Q: What does DFT (PBE) give for a neutral Rh vacancy defect in ordered Mg0.5Zn0.5Rh2O4 (space group F-43m) (calculated in a cell of 28 atoms)?
A: The mean outward displacement of first-shell atoms from the defect site is 0.173 Å and the largest host-atom relaxation distance is 0.237 Å.

Q: What does PBE+D3 give for the (110) surface of rock-salt RbBr (space group Fm-3m) (19.4 Å film) (remark: doubtful: it includes the strain energy of another functional's geometry)?
A: The γ_surf is 0.39 J/m^2.

Q: What does DFT (PBE) give for Sb at the Se position in GeSSe (space group Cc) (doped with 8.33% antimony)?
A: The total magnetization of the cell is 1 μ_B and the highest spin moment of any atom is 0.253 μ_B.

Task: estimate the r2SCAN meta-GGA result for the (001) surface of Al (space group Fm-3m) (16.1 Å film).
Answer: γ_surf 1.14 J/m^2
Measurements on Al (Fm-3m) find a mean surface energy of 1.14 J/m² (in ultra high vacuum or helium).

Task: estimate the DFT (PBEsol) result for yttrium gallium nitride (YGa2N3) (space group P3m1).
Answer: calculated widest DOS gap near the Fermi level E_F 1.316 eV and calculated ε(lowest unoccupied) − ε(highest occupied) 1.316 eV

Q: What does r²SCAN+rVV10 give for the (001) face of rock-salt CdO (18.8-Å-thick slab)?
A: The calculated smallest valence-to-conduction band gap at the same k-point is 1.618 eV.
In experiments on CdO (Fm-3m), the smallest direct gap is 2.26 eV (polycrystal, optical, degenerate n-type, annealed at 900 C, Burstein shifted, photocurrent spectroscopy).

Q: What does HSE06@PBE give for the (11-20) face of calcium magnesium sulfide (CaMgS2) (space group R-3m) (3.8-Å-thick slab)?
A: The ionisation energy is 5.74 eV.

Q: What does DFT-LDA give for the (0001) face of beta-Si3N4 (4.4-Å-thick slab)?
A: The E_vac − E_CBM is 4.81 eV.
In experiments on Si3N4 (amorphous), the electron affinity is 2 eV.